First-principles data

SrGaGeH in P3m1, +2% biaxial strain in the (0001) plane by PBEsol on HSE06 bands + SOC → orientation-averaged electron mobility at 300 K 232.0 cm²/(V s), electron mobility μn (avg. in strained plane, T = 300 K) 316.5 cm²/(V s), μe at 300 K (⊥ strained plane) 63.08 cm²/(V s), 300 K hole mobility μp, avg. over crystal directions 409.5 cm²/(V s), μp (∥ strained plane, avg., 300 K) 449.6 cm²/(V s), component of the hole mobility tensor normal to the strained plane at 300 K 329.3 cm²/(V s)